DFT-HSE06 predicts that BaB2SnO6 (space group R-3) has an atomic volume of 13 Å3/atom. DFT-r2SCAN gives CaCd3ZnTe5 (space group R3m) a minimum optical phonon frequency ω_min at the Γ point (imaginary modes negative) of 11.35 1/cm. PET-OMAD-S (machine-learned potential) predicts that TiMo2 (space group Cmmm) (remark: without LO-TO splitting) has a top zone-centre optical mode of 283 1/cm. DFT-r2SCAN predicts that Na3AgLi2Sb2 (space group P3m1) has a volumetric mass density of 3.783 g/cm3, a mean distance to the closest neighbouring atom of 2.913 Å, a lattice constant a of 4.881 Å, a lattice parameter c of 9.240 Å, a Na–neighbour distance averaged over the 11 closest atoms of 3.223 Å and an Ag–neighbour distance averaged over the 11 closest atoms of 3.088 Å.